1. AcRe2O8Br [C2/m]: r²SCAN formation energy -2.18 eV per atom